Calculated properties

Crystal  Space group  Case  Theory  Remark  max. atomic spin moment ms [μB]
V2AgO6  P-1  -  PBEsol+U  -  0.409
GdScGe (100)  I4/mmm  thickness t = 4.2 Å  HSE  -  7.309
beta-Pu2O3 (10-11)  -  thickness t = 8.5 Å  r²SCAN  -  5.070
Cs2CdNiF6  Fm-3m  -  PBEsol+U  not the ground state  1.787